Compound  System  Method  TS C···H distance (bond cleavage) [angstrom]  TS H···O distance (bond formation) [angstrom]  Absolute value of the transition-state imaginary frequency, frozen slab [cm-1]  Total net Bader charge of the adsorbed species in the TS geometry [e]  Zero-point energy correction to the forward activation energy [eV]
reaction Me-amd* + O* → CH3NC(CH3)NCH2* + OH* on Ru(10-15)  Me-amd: N,N'-dimethylacetamidinate  rev-vdW-DF2  1.51  1.15  1040  -1.12  -0.17